Simulation summary

Task: estimate the PBE0-D3(BJ)//ωB97X-D3(BJ) result for the reaction SeO2Cl2(g) + e⁻ → SeOCl2⁺(g) + O⁻(g) + e⁻ (remark: not checked against measurements).
Answer: thermochemical threshold at 0 K 11.50 eV

Task: estimate the r²SCAN+rVV10 result for TiO2:Te (rutile, 1 Te_Ti in 16 f.u.) (stress-free, space group Fmm2) (remark: not checked against measurements; its symmetry isn't settled).
Answer: average bond length at the Ti sites 1.957 Å, shortest bond distance involving titanium 1.853 Å, ECN of Ti 5.9, maximum atomic displacement of Ti relative to its ideal position 0.06 Å, average bond length at the Te sites 2.071 Å and shortest bond distance involving tellurium 1.997 Å

Task: estimate the DFT (r2SCAN) result for a Ga atom (neighbours O at 1.78, 1.80 and 1.85 Å; nearest metal In at 3.04 Å; 2.18 Å from the defect) at an O vacancy (charge +1; the missing O was bonded to 3 In and 1 Ga; nearest metals In at 1.9 Å, Ga at 2.2 Å, In at 2.7 Å, In at 3.4 Å and In at 3.6 Å) in amorphous InGaZnO_x (In/Ga/Zn molar ratio 2/1/1) (remark: a learned potential made the glass; this form is never the stable one in HSE06).
Answer: atomic s spin population ρ_s in the PAW sphere 0.029 electrons, spin-up minus spin-down p occupancy of the atom's PAW sphere 0.054 electrons and d-orbital spin population in the atom's PAW sphere 0.015 electrons

Q: What does rev-vdW-DF2 give for OH on O/Rh(111) at an O precoverage of 9.9 atoms/nm² (1.01 nm² surface supercell) (remark: the layer rearranges into a higher form than its reference, and a lower one may exist; the search may have missed a lower arrangement of the layer)?
A: The shortest adsorbate-to-substrate O–Rh bond distance is 2.09 Å and the O–H bond length in the adsorbate is 0.98 Å.

Q: What does DFT (r2SCAN) give for an O atom (bonded to 1 In, 1 Ga and 1 Zn; 3.10 Å from the defect) at an O vacancy (charge +2; the missing O was bonded to 1 Ga and 2 Zn; nearest metals Zn at 1.9 Å, Zn at 2.1 Å, Ga at 2.6 Å, Ga at 3.1 Å and Zn at 3.2 Å) in amorphous InGaZnO_x (In/Ga/Zn molar ratio 1/1/2) (remark: not checked against measurements; a learned potential made the glass; without the cell's charged background, about 0.2 eV higher per unit of positive charge; with the core hole its sign may differ)?
A: The O 1s XPS binding energy shift (initial-state approximation) referenced to the mean of all O sites in the defect-free film is -0.25 eV and the initial-state contribution to the O 1s binding energy shift, referenced to the same atom with no defect present is 0.23 eV.

Task: estimate the ωB97M-V//ωB97X-D3(BJ) result for the gas-phase dissociative electron attachment e⁻ + IMe → C4H5N2⁻ (SMILES C[N+]1=[C-][N]C=C1) + CH3 (parent molecule: 1,3-dimethylimidazol-2-ylidene) (remark: not checked against measurements).
Answer: thermochemical threshold at 0 K 1.54 eV

Q: What does DFT (r2SCAN) give for the Σ5 (310)[001] symmetric tilt grain boundary in rutile SnO2 (remark: not checked against measurements)?
A: The W_sep (work of separation) is 1.94 J m⁻².

Task: estimate the ωB97M-V/SMD//B3LYP-D4 with 12 explicit outer waters result for the aqueous-phase ligand substitution step [Cu(H2O)6]²⁺ + C6H5N3 ⇄ [Cu(C6H5N3)(H2O)5]²⁺ + H2O (ligand, in any protonation state: benzotriazole) (remark: this method missed its lab check; the method's mean absolute error on like measurements is 1.8 log units).
Answer: log K for binding at 25 °C 2.4 and ΔG° of reaction at 25 °C -13.8 kJ mol⁻¹

Q: What does rev-vdW-DF2 give for pyrrole adsorbed on bare Co(0001) (coverage 1.19 per nm², intact)?
A: The shortest C(adsorbate)-Co(surface) bond length is 2.04 Å.

Task: estimate the r²SCAN-D4//ωB97X-D3(BJ) result for the gas-phase dissociative ionization e⁻ + GaMe2(NEtMe) → GaMe2 + NEtMe⁺ (rearranged) + 2 e⁻ (remark: not checked against measurements).
Answer: thermochemical threshold at 0 K 8.52 eV

Q: What does harmonic transition-state theory on r²SCAN+rVV10//rev-vdW-DF2 give for the reaction Ta(NH3)F2* → Ta(NH2)F2* + H* on N-terminated ε-TaN(10-11) (remark: the same calculation in rev-vdW-DF2 missed its lab check on barriers)?
A: The log10(k_f/s⁻¹) at 200 °C is 6.7, the log10(k_f/s⁻¹) at 300 °C is 7.7, the log10(k_f/s⁻¹) at 400 °C is 8.4 and the log10 of the reverse reaction rate per site in s⁻¹ at unit coverages and 300 °C is -5.8.

Q: What does r²SCAN + spin-orbit coupling + Boltzmann transport with a constant mean free path give for MgZn2-type ZrRe2 (structure optimized with r2SCAN) (remark: not checked against measurements)?
A: The Δρ_⊥/ρ_0 (orbital, averaged over three axes, Bλ = 100 T·nm) is 1.1 %, the Δρ_⊥/ρ_0 (orbital, averaged over three axes, Bλ = 1000 T·nm) is 39 %, the longitudinal Lorentz-force magnetoresistance Δρ/ρ_0 (three-axis mean, B × mean free path = 100 T nm) is 0.27 % and the longitudinal Lorentz-force magnetoresistance Δρ/ρ_0 (three-axis mean, B × mean free path = 1000 T nm) is 6.7 %.